First-principles data

- Ta3Nb5P8 in Cm, No. 8: mBEEF N(E) within ~0.4 eV of EF 0.204 states/eV per atom
- Mo4InGeC2 in P-6m2: rev-vdW-DF2 N(E) within ~0.4 eV of EF 0.599 states/eV per atom
- Zr2InAl in I-4m2: HISS N(E) within ~0.4 eV of EF 0.344 states/eV per atom
- Au3In3Sb in R-3, No. 148: HSEsol N(E) within ~0.4 eV of EF 0.336 states/eV per atom
- MgPd4Ag4 in I4/mmm: BEEF-vdW N(E) within ~0.4 eV of EF 0.394 states/eV per atom
- Nb5Si3 in Fmmm, Zn substituting for Nb (site 3 of 3), 1 in 20: HSE06 hybrid DFT N(E) within ~0.4 eV of EF 0.293 states/eV per atom
- HfPt2Ni in P4/mmm, No. 123, Au-on-Ni substitution, 12.5% Au: HSEsol N(E) within ~0.4 eV of EF 0.311 states/eV per atom
- Zr5BSn3 in P63/mcm, No. 193: DFT (PBEsol) N(E) within ~0.4 eV of EF 0.614 states/eV per atom
- Y2TaNbSi2 in P-4m2, No. 115, neutral H interstitial defect, 24-atom cell: r2SCAN meta-GGA N(E) within ~0.4 eV of EF 0.621 states/eV per atom
- TaWSe3Te in Imm2, No. 44, neutral W monovacancy, 24-atom cell: DFT-LDA N(E) within ~0.4 eV of EF 0.520 states/eV per atom
- CaCu2Al2 in P4/nmm, No. 129, neutral N interstitial defect, 30-atom cell: r2SCAN meta-GGA N(E) within ~0.4 eV of EF 0.404 states/eV per atom
- Zr7TiN8 in P4/mmm, No. 123: OFR2 N(E) within ~0.4 eV of EF 0.348 states/eV per atom
- ZrTe2 in P63mc, No. 186, As-on-Te substitution (site 2 of 2), 1 in 16: r2SCAN meta-GGA (remark: doubtful: the average over energy may be far from the value at the Fermi level itself, and can even change the other way) N(E) within ~0.4 eV of EF 0.237 states/eV per atom
- Mg7TiH16 in Fm-3m, neutral Ti interstitial, 24-atom cell: LAK N(E) within ~0.4 eV of EF 0.115 states/eV per atom, M_tot per cell 1.996 μB, maximum local spin moment 0.851 μB
- MgLaIr2Ge2 in P-3m1, No. 164, Ba-on-La substitution, 1 in 6: SCAN+rVV10 N(E) within ~0.4 eV of EF 0.480 states/eV per atom
- Co4NiCu3 in R-3m, No. 166, neutral Ni-on-Cu antisite defect, 32-atom cell: DFT (PBEsol) N(E) within ~0.4 eV of EF 1.109 states/eV per atom, spin polarization P close to the Fermi level -66.53 %, M_tot per cell 27.94 μB, maximum local spin moment 1.639 μB